| Formula | Space group | Method | Result |
|---|---|---|---|
| Bi2Sb2Se3TeS2 | Pm | PBE+D3(BJ) | average distance between Te and its 3 nearest neighbours 3.010 Å; average distance between S and its 3 nearest neighbours 2.706 Å |
| Bi2Sb2S3TeSe2 | Pm | r2SCAN+D3(BJ) | average distance between Te and its 3 nearest neighbours 2.987 Å; average distance between Se and its 3 nearest neighbours 2.797 Å |
| Bi3SbS2Te3Se | Cm | r2SCAN+D3(BJ) | average distance between Te and its 3 nearest neighbours 3.074 Å; average distance between Se and its 3 nearest neighbours 2.831 Å |
| Ge4STe3 | Pm | rVV10 | average distance between Te and its 3 nearest neighbours 2.868 Å |
| Bi4Sb4Se6Te5S | Pm | PBE+D3(BJ) | average distance between Te and its 3 nearest neighbours 2.991 Å; average distance between S and its 3 nearest neighbours 2.761 Å |
| Bi2Sb2STe2Se3 | Pm | PBE+D3(BJ) | average distance between Te and its 3 nearest neighbours 3.056 Å; average distance between Se and its 3 nearest neighbours 2.923 Å |
| Sn2STe3 | P2/m | PBE+D3(BJ) | average distance between Te and its 3 nearest neighbours 2.984 Å |